LiPdAl2 [Fm-3m]
functional: DFT-r2SCAN
avg. Bader vol. (Li): 3.1 Å³
avg. Bader vol. (Pd): 32.5 Å³
avg. Bader vol. (Al): 10.0 Å³

NbIr7 [Fm-3m]
functional: DFT-r2SCAN
N_4d(EF) of Nb in states/(eV·Nb atom): 0.74
N_5d(EF) of Ir in states/(eV·Ir atom): 0.68

Ni8GaP2 [P-1]
functional: DFT-r2SCAN
principal component of the electric field gradient at the gallium site: 9.10 ×10²¹ V/m²
electric field gradient asymmetry η at the gallium nucleus: 0.17
magnitude of the Ga quadrupole coupling constant: 37.6 MHz
highest-frequency Ga NQR line: 18.9 MHz
principal component of the electric field gradient at the phosphorus site: -2.87 ×10²¹ V/m²
electric field gradient asymmetry η at the phosphorus nucleus: 0.79

TaCrGe [P-62m]
functional: DFT-r2SCAN
DOS at the Fermi level (SOC included): 0.61 per eV per atom